DFT results

Si (silicon) (space group #227), sheared along [-1-12] on (111), cell otherwise free to relax / RPBE (remark: the same calculation in r2SCAN missed its lab check; in r2SCAN an instability sets in before the peak) / ideal shear strength (ISS) taken as the first peak in true stress 11.8 GPa
AlN (aluminum nitride) (space group #186), ordered alloy with scandium at a site fraction x = 1/6 on the aluminum sublattice, wurtzite phase, neutral Al5ScN6 cell with P31m symmetry, sheared on the (10-10) plane in the [-12-10] direction, all other stresses relaxed to zero / DFT (r2SCAN) (remark: not checked against measurements; earlier instabilities weren't tested) / ideal shear strength (ISS) taken as the first peak in true stress 14.8 GPa / shear strain (engineering) at peak stress 22.3 % / ideal shear strength change (τ_alloy − τ_host)/τ_host -25.8 %